DFT results

Compound, Space group, System, Functional, Result
baddeleyite-type hafnium oxide, -, "vacancy–hydrogen defect pair (V_O–H_i), charge -2, spin 1/2, on the O site with 4 Hf at a mean 2.20 Å, about C1 symmetry, nucleus: Hf with 7 O at 2.05 to 2.33 Å and 1 H at 2.49 Å, 5.67 Å from the atom with the most spin", PBEsol on HSE06 geometries, net spin within the atom's Voronoi cell 0.003 electrons
diamond cubic silicon, -, "manganese interstitial defect, charge +2, spin 5/2, about Td symmetry, nucleus: Mn with 10 Si at 2.48 to 2.77 Å, part of the defect and with the most spin", HSE, net spin within the atom's Voronoi cell 4.186 electrons; atomic s spin population ρ_s (PAW sphere) 0.028 electrons; site-projected net spin of p character (PAW sphere) 0.030 electrons; integrated d spin density inside the atomic PAW sphere 4.012 electrons
4H-SiC, P63mc, "interstitial C next to interstitial F, 4H polytype, charge -2, spin 1/2, about Cs symmetry, nucleus: Si with 4 C at 1.84 to 1.89 Å, 4.39 Å from the atom with the most spin, mean of 2 alike", DD-PBE0 on HSE06 geometries, net spin within the atom's Voronoi cell 0.015 electrons